PBE+D3(BJ) gives Mo2SSe3 (space group P-6m2) (-0.5% biaxial strain in the (0001) plane) a directional harmonic mean hole mass ⟨1/mh*⟩⁻¹ of 1.167 m_e, an elastic strain energy of 0.803 meV per atom and an average of the two in-plane principal stresses (tension taken as positive) of -1.197 GPa.
GGA-PBEsol predicts that Ge₂Au₂Te₅ (space group P-3m1) (P-3m1 chemical order, 0% hetero-pairs) has a V/N of 24.9 Å3/atom.